DFT results

[r2SCAN+rVV10] CsSbO2 in C2/c: main component V_zz of the antimony EFG tensor = -37.66 10²¹ V/m², field-gradient asymmetry (V_xx − V_yy)/V_zz at the Sb nucleus = 0.55, highest nuclear quadrupole resonance frequency of ¹²¹Sb = 140.89 MHz
[r2SCAN, for the best-conducting or the mean polarisation] IrO2Cl in Cmcm, #63: first plasmon energy E_p (best-conducting or mean polarisation) = 4.41 eV
[r2SCAN meta-GGA] AuGaSiSe4 in I-4, #82: atomic volume = 25 Å3/atom
[r2SCAN meta-GGA] lithium aluminum molybdate (LiAlMo2O8) in P-3m1, #164: ΔE_f = -2.4 eV atom⁻¹